Simulation summary

| crystal | symmetry | method | remark | result |
|---|---|---|---|---|
| PbSiO3 | P212121 | DD-r2SCANH with spin-orbit coupling | - | calculated bandgap energy 5.56 eV |
| Li4Ni5O10 | C2/m, monoclinic | r²SCAN | - | formation energy from the elements -1.45 eV/atom |
| Na2CoS2 | P42/nmc | r2SCAN+rVV10 | - | maximum on-site magnetic moment 2.37 Bohr magnetons; saturation magnetization 0.00 T; energy gain of the FM state over the most stable alternative spin configuration -64.9 meV per magnetic atom |
| BaCaFeRuO6 | R3, rhombohedral | r²SCAN | - | volume 12.2 A^3/atom |
| Ca3Fe2Ir2O12 | P1 | r2SCAN+rVV10 | - | calculated minimum direct band gap 0.54 eV |
| RbF·2H2O | Ama2, orthorhombic | r2SCAN+rVV10 | - | total magnetic moment per atom 0.00 Bohr magnetons per atom |
| LiSc2Re3 | P63/mmc, hexagonal | r²SCAN | - | calculated bandgap energy 0.00 eV |
| Lu12Ni3Zn4 | R3, rhombohedral | the learned potential PET-OMATPES, at its own relaxed structure and not DFT's | - | MLIP-relaxed volume 22.55 A^3/atom; formation energy ΔE_f with structures relaxed and evaluated by a machine-learned interatomic potential -0.280 eV/atom; formation energy with respect to competing phases, with relaxations and energies from the same ML interatomic potential 73 meV/atom |
| TaFe2Ir | F-43m, cubic | r²SCAN | - | maximum on-site magnetic moment 3.26 Bohr magnetons; saturation magnetization 1.15 T; absolute value of the spin polarization at E_F 2 %; energy gain of the FM state over the most stable alternative spin configuration 125.6 meV per magnetic atom |
| Cu2ScO4 | I41/a, tetragonal | r²SCAN | - | theoretical density 5.67 g cm⁻³; energy above the convex hull of competing phases 3 meV/atom; atomization energy per atom 5.13 eV/atom |
| ordered Hf0.5Zr0.5O2 | R-3m, rhombohedral | r²SCAN | - | volume 10.9 A^3/atom |
| Cs2HgGeO4 | C2, monoclinic | r2SCAN+rVV10 | - | formation energy from the elements -1.56 eV/atom |
| Ho5Ni3Be | C2/m | r²SCAN | 4f moments left out | maximum on-site magnetic moment 0.07 Bohr magnetons; saturation magnetization 0.03 T; absolute value of the spin polarization at E_F 7 %; energy gain of the FM state over the most stable alternative spin configuration 8 meV per magnetic atom |
| PbGeTe3 | R-3, rhombohedral | r2SCAN+rVV10 | - | volume 32.5 A^3/atom |
| Cu3Hg2S2Cl3 | Imm2 | HSE | - | calculated bandgap energy 1.08 eV |
| TaNiB | Pnma, orthorhombic | PBEsol, Reuss's bound at 300 K | - | B_R (300 K, PBEsol) 283 GPa |